At the r2SCAN+rVV10 level, CsGa2PaBr8 (P-1, #2) shows a mean Bader charge (Cs) of 0.87 e, a mean Bader charge (Ga) of 0.65 e, a mean Bader charge (Pa) of 2.42 e and a mean Bader charge (Br) of -0.57 e.
According to r²SCAN, MgRh3 (Imm2) has a mean Bader charge (Mg) of 1.60 e and a mean Bader charge (Rh) of -0.53 e.
According to r²SCAN, La2NbRh3As4 (P-4m2) has a mean Bader charge (La) of 1.57 e, a mean Bader charge (Nb) of 1.01 e, a mean Bader charge (Rh) of -0.62 e and a mean Bader charge (As) of -0.58 e.
At the r2SCAN+rVV10 level, C20H24As2Cl2O4S4 (P-1, #2) shows a mean Bader charge (C) of 0.18 e, a mean Bader charge (H) of 0.06 e, a mean Bader charge (As) of 0.99 e, a mean Bader charge (O) of -1.16 e, a mean Bader charge (S) of -0.31 e and a mean Bader charge (Cl) of -0.54 e.
According to r²SCAN, Nb3Fe8Al (P3m1, #156) has a mean Bader charge (Nb) of 0.88 e, a mean Bader charge (Fe) of -0.45 e and a mean Bader charge (Al) of 0.93 e.
At the r2SCAN+rVV10 level, C8H7BrO3 (C2/c, #15) shows a mean Bader charge (C) of 0.32 e, a mean Bader charge (H) of 0.16 e, a mean Bader charge (O) of -1.20 e and a mean Bader charge (Br) of -0.07 e.
According to r2SCAN+rVV10, NSe2 (P1, #1) has a mean Bader charge (N) of -0.02 e and a mean Bader charge (Se) of 0.01 e.
According to r²SCAN, YIrZn (P-62m, #189) has a mean Bader charge (Y) of 1.71 e, a mean Bader charge (Ir) of -1.79 e and a mean Bader charge (Zn) of 0.08 e.